gaseous SbF2Br, name: bromodifluoroantimony / ωB97X-D3(BJ) / q_Hirshfeld(Sb): 0.63 e / partial charge per F atom (Hirshfeld): -0.25 e / q_Hirshfeld(Br): -0.13 e
gaseous SbH2Br, name: bromodihydridoantimony / ωB97X-D3(BJ) / q_Hirshfeld(Sb): 0.28 e / partial charge per H atom (Hirshfeld): -0.05 e / q_Hirshfeld(Br): -0.18 e